DFT results

When ZrVMo₂N₄ (P1̄) is calculated with r2SCAN (remark: doubtful: the cells may differ in a second way, such as a distortion that only some of them made, so their differences needn't come from the stated change), the density of states within about 0.4 eV of the Fermi level is 0.364 states/eV per atom and the energy relative to the P2/m order with 44% unlike pairs is -20.28 meV/atom.
When Cu₄ScInAl₂S₄Se₄ (C2) (-1% biaxial strain in the (100) plane) is calculated with r2SCAN, the longest distance from Al to its first shell of neighbours is 2.394 Å and the strain normal to the (100) plane is 0.978 %.
We ran HSE06 on YCoF₆ (R3̄) and found that its magnetic moment is 0.5 μB per atom.
We ran mBEEF on CuSiO3 (Pmma) (-0.8% biaxial strain in the (001) plane) (remark: not the ground state) and found that its magnetic moment is 0.2 μB per atom.